DFT results

SrPdAgGe$_2$ in I$\bar{4}$m2, cobalt on the palladium site (CoPd), 1-in-5 replacement by SOGGA (remark: doubtful: it includes the strain energy of another functional's geometry) => substitution energy 1.34 eV
Sr5Al6 in P-6m2, Hf substituting for Sr (14-fold site), 1 in 20 by DFT (r2SCAN) => substitution energy 0.78 eV
B2 MnPd, nickel on the palladium site (NiPd), 1-in-16 replacement by DFT (PBEsol) => substitution energy 0.56 eV
In$_3$GaSe$_3$S, zinc on the gallium site (ZnGa) in a sheet, 1-in-4 replacement by WC (remark: doubtful: it includes the strain energy of another functional's geometry) => substitution energy 1.02 eV
Ru$_6$NiAl$_7$ in R$\bar{3}$, zinc on the aluminum site (ZnAl) (next to 1 Ni and 7 Ru), 1-in-14 replacement by SOGGA (remark: doubtful: it includes the strain energy of another functional's geometry) => substitution energy 1.58 eV
Mg2TaPd9 in P4/mmm, Zn substituting for Mg, 1 in 8 by rev-vdW-DF2 (remark: doubtful: it includes the strain energy of another functional's geometry) => substitution energy 0.48 eV
ordered Ta$_{0.5}$Nb$_{0.5}$W in F$\bar{4}$3m, titanium on the niobium site (TiNb), 1-in-8 replacement by MACE-MPA-0 (machine-learned potential) => substitution energy 0.09 eV
W$_4$Ag in I4/m, gold on the silver site (AuAg), 1-in-5 replacement by hybrid DFT (HSE06) => substitution energy -0.83 eV
SrLa$_2$InN in P2/m, gallium on the indium site (GaIn), 1-in-6 replacement by PET-OMAD-S (machine-learned potential) => substitution energy 0.41 eV
α-B in R$\bar{3}$m, lithium at a substitutional site (LiB) (6-fold site), 1-in-48 replacement by hybrid DFT (HSE06) => substitution energy 4.22 eV
Ag$_2$CdSiSe$_3$Te in Cm, copper on the cadmium site (CuCd), 1-in-4 replacement by DFT (r2SCAN) => substitution energy 1.32 eV
SnH$_2$F$_2$ in P2$_1$, indium on the tin site (InSn), 1-in-6 replacement by DFT (PBEsol) (remark: doubtful: it includes the strain energy of another functional's geometry) => substitution energy 1.30 eV
WAlO$_4$ in C2/m, rhenium on the tungsten site (ReW), 1-in-6 replacement by hybrid DFT (HSE06) (remark: doubtful: two programs disagree under PBEsol) => substitution energy 1.85 eV
Pt2NiCu3 in C2/m, Pd substituting for Pt, 1 in 12 by WC (remark: doubtful: it includes the strain energy of another functional's geometry) => substitution energy 0.20 eV
CaF$_2$ in Fm$\bar{3}$m, gadolinium on the calcium site (GdCa), 1-in-8 replacement by DFT (PBEsol) => substitution energy 2.01 eV
rock salt CdS, selenium on the cadmium site (SeCd), 1-in-27 replacement by vdW-DF3-opt2 (remark: doubtful: it includes the strain energy of another functional's geometry) => substitution energy 2.03 eV